First-principles data

Formula & Symmetry & Method & Result \\
\hline
BiSc$_{4}$Te$_{3}$ & #139 & r²SCAN+rVV10 & reflectivity (450 nm) 34 %; reflectivity (550 nm) 28 %; reflectivity (633 nm) 27 %; reflectivity (650 nm) 27 % \\
KCoAu$_{3}$(CN)$_{6}$ & #149 & r²SCAN & bulk modulus divided by modulus of rigidity 3.00; longitudinal speed of sound 3.33 km/s; transverse sound velocity 1.60 km/s; Debye sound velocity v$_{D}$ 1.80 km/s; Θ$_{D}$ 203 K; theoretical minimum κ$_{L}$ 0.52 W/mK \\